DFT results

InAl5AsSb5 in P3m1, Cd substituting for Al (site 1 of 5), 1 in 20 by AM05 (remark: doubtful) => net μ_spin per cell 0.000 Bohr magnetons, highest spin magnetic moment among all atomic sites 0.000 Bohr magnetons
VTaO4 in C2/m, neutral F interstitial, 36-atom cell by mBEEF => net μ_spin per cell 11 Bohr magnetons, highest spin magnetic moment among all atomic sites 1.913 Bohr magnetons
Al1 B3 N4 in P-43m, no. 215, neutral N monovacancy, 64-site supercell by r2SCAN+rVV10 => net μ_spin per cell 1 Bohr magnetons, highest spin magnetic moment among all atomic sites 0.140 Bohr magnetons
Lu2Si2O7 in P21/c, neutral Si vacancy, 44-atom cell by r²SCAN => net μ_spin per cell 4 Bohr magnetons, highest spin magnetic moment among all atomic sites 0.953 Bohr magnetons